{"compound": "monoclinic LiNbSO", "space_group": "C2/m, monoclinic", "method": "MACE-MPA-0+D3(BJ) (machine-learned potential)", "remark": "doubtful: the cell and its end members may not have kept one structure", "ΔE_mix vs. P63/mmc LiNbO2 and P63/mmc LiNbS2 [meV atom⁻¹]": 144.1}